Computed values

When ion-pair production in the gas phase (e + RhClBr2 → RhBr2⁺ + Cl⁻ + e) is calculated with r²SCAN-D4//ωB97X-D3(BJ) (remark: not checked against measurements; a ground state's spin is unsure), the thermochemical reaction threshold ΔE(0 K) is 8.21 eV.

We ran ωB97M-V//ωB97X-D3(BJ) on the gas-phase ion-pair formation e⁻ + GaMeBr2 → GaMeBr⁺ + Br⁻ + e⁻ (remark: not checked against measurements) and found that its thermochemical reaction threshold ΔE(0 K) is 7.32 eV.

We ran ωB97M-V//ωB97X-D3(BJ) on the gas-phase dissociative electron attachment e⁻ + SeF2 → SeF⁻ + F (remark: not checked against measurements) and found that its thermochemical reaction threshold ΔE(0 K) is 1.33 eV.

When the electron-attachment-induced fragmentation of vapor-phase TaCl5(CO) into TaCl4(CO)⁻ and neutral Cl is calculated with ωB97M-V//ωB97X-D3(BJ) (remark: not checked against measurements), the thermochemical reaction threshold ΔE(0 K) is 0.68 eV.

When the gas-phase dissociative ionization e⁻ + SH(OMe) → S(OMe)⁺ + H + 2 e⁻ is calculated with ωB97M-V//ωB97X-D3(BJ) (remark: not checked against measurements), the thermochemical reaction threshold ΔE(0 K) is 12.15 eV.

When the gas-phase dissociative electron attachment e⁻ + SiFI2 → SiI2⁻ + F is calculated with B2GP-PLYP-D3(BJ)//ωB97X-D3(BJ) (remark: not checked against measurements), the thermochemical reaction threshold ΔE(0 K) is 2.96 eV.

When the gas-phase dissociative ionization e⁻ + RuH2(CO)2 → RuH(CO)2⁺ + H + 2 e⁻ is calculated with PBE0-D3(BJ)//ωB97X-D3(BJ) (remark: not checked against measurements), the thermochemical reaction threshold ΔE(0 K) is 10.25 eV.

We ran r²SCAN-D4//ωB97X-D3(BJ) on the gas-phase dissociative electron attachment e⁻ + ScCp → Sc + Cp⁻ (remark: not checked against measurements) and found that its thermochemical reaction threshold ΔE(0 K) is 2.26 eV.

When ion-pair production in the gas phase (e + CdF2 → CdF⁺ + F⁻ + e) is calculated with PBE0-D3(BJ)//ωB97X-D3(BJ) (remark: not checked against measurements), the thermochemical reaction threshold ΔE(0 K) is 10.13 eV.

We ran r²SCAN-D4//ωB97X-D3(BJ) on the ionizing collision of an electron with a free SnClI molecule producing SnI + Cl⁺ + 2e (remark: not checked against measurements) and found that its thermochemical reaction threshold ΔE(0 K) is 16.88 eV.

When the gas-phase dissociative ionization e⁻ + ZnMe2(SMe2) → ZnMe2 + Me2S⁺ + 2 e⁻ is calculated with PBE0-D3(BJ)//ωB97X-D3(BJ) (remark: not checked against measurements), the thermochemical reaction threshold ΔE(0 K) is 8.69 eV.

When the gas-phase dissociative ionization e⁻ + Se(vinyl)2 → Se(vinyl) + C2H3⁺ + 2 e⁻ is calculated with r²SCAN-D4//ωB97X-D3(BJ) (remark: not checked against measurements), the thermochemical reaction threshold ΔE(0 K) is 11.59 eV.

We ran CCSD(T)//ωB97X-D3(BJ) on the gas-phase ion-pair formation e⁻ + MoS3 → MoS2⁺ + S⁻ + e⁻ (remark: not checked against measurements; some of this molecule's thresholds have a large triples correction; spin-contaminated) and found that its thermochemical reaction threshold ΔE(0 K) is 10.28 eV.

We ran ωB97M-V//ωB97X-D3(BJ) on the gas-phase dissociative ionization e⁻ + SnCl4(SMe2) → SnCl3(SMe2)⁺ + Cl + 2 e⁻ (remark: not checked against measurements) and found that its thermochemical reaction threshold ΔE(0 K) is 10.12 eV.

We ran PBE0-D3(BJ)//ωB97X-D3(BJ) on the gas-phase dissociative electron attachment e⁻ + InCl2(OEt) → InCl(OEt)⁻ + Cl (remark: not checked against measurements) and found that its thermochemical reaction threshold ΔE(0 K) is 0.76 eV.

When the gas-phase dissociative ionization e⁻ + PhSH → C6H5S⁺ (SMILES [S]c1ccccc1) + H + 2 e⁻ (parent molecule: benzenethiol) is calculated with ωB97M-V//ωB97X-D3(BJ) (remark: not checked against measurements; a ground state's spin is unsure), the thermochemical reaction threshold ΔE(0 K) is 11.79 eV.

We ran B2GP-PLYP-D3(BJ)//ωB97X-D3(BJ) on the gas-phase dissociative ionization e⁻ + InMe(PH3) → InMe + PH3⁺ + 2 e⁻ (remark: not checked against measurements) and found that its thermochemical reaction threshold ΔE(0 K) is 9.86 eV.

We ran ωB97M-V//ωB97X-D3(BJ) on the gas-phase dissociative ionization e⁻ + Zr(NH2)(NMe2)2 → Zr(NH2)(NMe2) + NMe2⁺ + 2 e⁻ (remark: not checked against measurements; a ground state's spin is unsure; spin-contaminated; the ion is taken intact, though it has a lower isomer) and found that its thermochemical reaction threshold ΔE(0 K) is 12.75 eV.

When F⁻ production by DEA to gas-phase TaHF4 with TaHF3 as the neutral fragment is calculated with r²SCAN-D4//ωB97X-D3(BJ) (remark: not checked against measurements), the thermochemical reaction threshold ΔE(0 K) is 2.88 eV.

When the electron-induced cleavage of a free P(OH)2 molecule into neutral P(OH), the OH⁺ fragment ion and 2 outgoing electrons is calculated with PBE0-D3(BJ)//ωB97X-D3(BJ) (remark: not checked against measurements), the thermochemical reaction threshold ΔE(0 K) is 16.94 eV.

When the gas-phase ion-pair formation e⁻ + ZrCl3(OEt) → ZrCl2(OEt)⁺ + Cl⁻ + e⁻ is calculated with B2GP-PLYP-D3(BJ)//ωB97X-D3(BJ) (remark: not checked against measurements), the thermochemical reaction threshold ΔE(0 K) is 8.55 eV.

We ran ωB97M-V//ωB97X-D3(BJ) on O⁻ production by DEA to gas-phase CoOBr2 with CoBr2 as the neutral fragment (remark: not checked against measurements; unsure, as CCSD(T) disagrees) and found that its thermochemical reaction threshold ΔE(0 K) is -0.10 eV.

When the gas-phase dissociative electron attachment e⁻ + Mo(CO)3(PH3) → Mo(CO)2(PH3)⁻ + CO is calculated with ωB97M-V//ωB97X-D3(BJ) (remark: not checked against measurements), the thermochemical reaction threshold ΔE(0 K) is 1.01 eV.

We ran r²SCAN-D4//ωB97X-D3(BJ) on the gas-phase dissociative ionization e⁻ + TiCpF3 → TiCpF2⁺ + F + 2 e⁻ (remark: not checked against measurements) and found that its thermochemical reaction threshold ΔE(0 K) is 13.14 eV.